Simulation summary

At the r²SCAN + spin-orbit coupling level, Sc₂HfFe₉ (R3̄m) shows an orbital magnetic moment of hafnium with spins along c of -0.047 μB and a hafnium orbital moment m_orb for S ∥ a of -0.054 μB.
At the r²SCAN + spin-orbit coupling level, BaIn₂CrF₈ (P1̄) shows an orbital magnetic moment of chromium with spins along [1 0.80 0.33] of -0.031 μB and an orbital magnetic moment of chromium with spins along [−0.58 1 0.13] of -0.010 μB.
At the r²SCAN + spin-orbit coupling level, TlMnF₄ (C2/c) shows a Mn orbital magnetic moment (spin quantization axis along b) of -0.017 μB.
At the r²SCAN + spin-orbit coupling level, Cr₂RhN (P6̄m2) shows a m_orb(Cr) for M ∥ [120] of -0.008 μB.
At the r²SCAN + spin-orbit coupling level, Co2Pt (Cmcm) shows a cobalt orbital moment m_orb for S ∥ a of 0.073 μB, a platinum orbital moment m_orb for S ∥ a of 0.082 μB, an orbital magnetic moment of cobalt with spins along c of 0.067 μB and an orbital magnetic moment of platinum with spins along c of 0.098 μB.
According to r²SCAN + spin-orbit coupling, FeNi2Pt3 (Cmmm) has an orbital magnetic moment of iron with spins along c of 0.089 μB and an iron orbital moment m_orb for S ∥ a of 0.077 μB.
At the r²SCAN + spin-orbit coupling level, Ni₃Pt₄Al (I4/mmm) shows an orbital magnetic moment of platinum with spins along c of 0.055 μB, an orbital magnetic moment of aluminum with spins along c of 0.001 μB, a platinum orbital moment m_orb for S ∥ a of 0.064 μB and an aluminum orbital moment m_orb for S ∥ a of -0.004 μB.
According to r²SCAN + spin-orbit coupling, MnFeIr₄Ga₂ (P4/mmm) has an orbital magnetic moment of manganese with spins along c of 0.057 μB, an orbital magnetic moment of iron with spins along c of 0.093 μB, an orbital magnetic moment of iridium with spins along c of 0.032 μB, a manganese orbital moment m_orb for S ∥ a of 0.059 μB, an iron orbital moment m_orb for S ∥ a of 0.099 μB and an iridium orbital moment m_orb for S ∥ a of 0.031 μB.